First-principles data

At the r²SCAN level, non-crystalline Sc10.5Ti9.8Zr9.1La6.9O63.8 (remark: a learned potential made the glass) shows a static dielectric constant of 23.0. According to r²SCAN, non-crystalline Sn18.4In8.3Ge8O65.3 (remark: a learned potential made the glass) has a static dielectric constant of 14.2. According to r²SCAN, non-crystalline Y20.4Lu10.4Hf7.7O61.5 (remark: a learned potential made the glass) has a static dielectric constant of 18.4. According to r²SCAN, non-crystalline La16.7Nb16.7O66.7 (remark: a learned potential made the glass) has a static dielectric constant of 23.3. At the r²SCAN level, non-crystalline GeSbSeS (atomic ratio Ge:Sb:Se:S = 13:8:59:20) (remark: a learned potential made the glass) shows a static dielectric constant of 8.22. According to r²SCAN, non-crystalline Si23.7Ca14.5O61.8 (remark: a learned potential made the glass) has a static dielectric constant of 7.44. At the r²SCAN level, non-crystalline GeSiSe (atomic ratio Ge:Si:Se = 50:13:37) (remark: a learned potential made the glass) shows a static dielectric constant of 16.1. At the r²SCAN level, non-crystalline Zn21.5Al12Sn6.5Ga3O57 (remark: a learned potential made the glass) shows a static dielectric constant of 11.6.